Computed values

Task: estimate the BLYP result for monoclinic BaIrRhGa5 [C2/m, no. 12] (remark: doubtful: it includes the strain energy of another functional's geometry).
Answer: E_form -0.5 eV per atom

Task: estimate the HSE result for trigonal CoCu3In6 [P3m1, no. 156] (remark: doubtful: it includes the strain energy of another functional's geometry).
Answer: E_form 0.0 eV per atom

Task: estimate the MACE-MPA-0 (machine-learned potential) result for trigonal Pt2PTe3 [P-3m1, no. 164].
Answer: E_form -0.3 eV per atom

Q: What does r²SCAN give for monoclinic Cs7NaTe8 [Cm, no. 8] (remark: doubtful: it includes the strain energy of another functional's geometry)?
A: The E_form is -1.0 eV per atom.

Q: What does r²SCAN give for orthorhombic Hf5VAg4 [Cmmm, no. 65]?
A: The E_form is 0.0 eV per atom.

Task: estimate the optB88-vdW result for monoclinic Ge4N4SO [Cm, no. 8] (remark: doubtful: it includes the strain energy of another functional's geometry).
Answer: E_form -0.4 eV per atom

Q: What does MACE-MPA-0 (machine-learned potential) give for rhombohedral SrPtAl2 [R-3m, no. 166]?
A: The E_form is -0.7 eV per atom.

Q: What does SevenNet-l3i5 (machine-learned potential) give for rhombohedral Ti2Cr2C3N [R-3m, no. 166]?
A: The E_form is -0.6 eV per atom.